{"compound": "Fe2OsCl8", "space_group": "P1", "method": "r²SCAN+U+rVV10", "depth of the other spin channel's band edge below the valence band maximum [eV]": 0.22, "opposite-spin conduction band edge above the CBM [eV]": 2.08}
{"compound": "NH4Ni(HCO2)Cl2", "space_group": "C2/c", "method": "r²SCAN+U+rVV10", "depth of the other spin channel's band edge below the valence band maximum [eV]": 0.90, "opposite-spin conduction band edge above the CBM [eV]": 1.44}
{"compound": "NaNiAl3Cl12", "space_group": "P2_1/c", "method": "r²SCAN+U+rVV10", "depth of the other spin channel's band edge below the valence band maximum [eV]": 0.16, "opposite-spin conduction band edge above the CBM [eV]": 2.48}
{"compound": "CsGdBeF6", "space_group": "P21/m", "method": "r2SCAN", "depth of the other spin channel's band edge below the valence band maximum [eV]": 0.20, "opposite-spin conduction band edge above the CBM [eV]": 1.55}
{"compound": "CeScSe3", "space_group": "Cmcm", "method": "r2SCAN", "depth of the other spin channel's band edge below the valence band maximum [eV]": 0.41, "opposite-spin conduction band edge above the CBM [eV]": 0.07}
{"compound": "Al8Ta6O27F", "space_group": "P1", "method": "r2SCAN", "depth of the other spin channel's band edge below the valence band maximum [eV]": 0.04, "opposite-spin conduction band edge above the CBM [eV]": 4.35}
{"compound": "Sr12Mn6O23", "space_group": "P-1", "method": "r²SCAN+U", "depth of the other spin channel's band edge below the valence band maximum [eV]": 0.06, "opposite-spin conduction band edge above the CBM [eV]": 0.61}
{"compound": "Cr(SO4)2", "space_group": "P1", "method": "r²SCAN+U", "depth of the other spin channel's band edge below the valence band maximum [eV]": 0.39, "opposite-spin conduction band edge above the CBM [eV]": 2.45}
{"compound": "Ba2AcUO6", "space_group": "P2_1/c", "method": "r²SCAN+U", "depth of the other spin channel's band edge below the valence band maximum [eV]": 1.14, "opposite-spin conduction band edge above the CBM [eV]": 0.21}
{"compound": "CaAl3AmO7", "space_group": "P2_1", "method": "r2SCAN", "depth of the other spin channel's band edge below the valence band maximum [eV]": 2.02, "opposite-spin conduction band edge above the CBM [eV]": 2.23}
{"compound": "Ni2Fe3Nb(PO4)6", "space_group": "R3", "method": "r²SCAN+U", "depth of the other spin channel's band edge below the valence band maximum [eV]": 0.01, "opposite-spin conduction band edge above the CBM [eV]": 0.20}
{"compound": "YScCr2O8", "space_group": "F222", "method": "r²SCAN+U", "depth of the other spin channel's band edge below the valence band maximum [eV]": 2.07, "opposite-spin conduction band edge above the CBM [eV]": 0.61}
{"compound": "LiCo2TeO6", "space_group": "P1", "method": "r²SCAN+U", "depth of the other spin channel's band edge below the valence band maximum [eV]": 0.09, "opposite-spin conduction band edge above the CBM [eV]": 1.43}
{"compound": "RbTiSn2Cl8", "space_group": "P-1", "method": "r²SCAN+U+rVV10", "depth of the other spin channel's band edge below the valence band maximum [eV]": 0.89, "opposite-spin conduction band edge above the CBM [eV]": 0.45}
{"compound": "KMgUBr6", "space_group": "P-31c", "method": "r²SCAN+U", "depth of the other spin channel's band edge below the valence band maximum [eV]": 2.41, "opposite-spin conduction band edge above the CBM [eV]": 0.29}
{"compound": "LiBaNpSe3", "space_group": "Cmcm", "method": "r²SCAN+rVV10", "depth of the other spin channel's band edge below the valence band maximum [eV]": 1.54, "opposite-spin conduction band edge above the CBM [eV]": 0.35}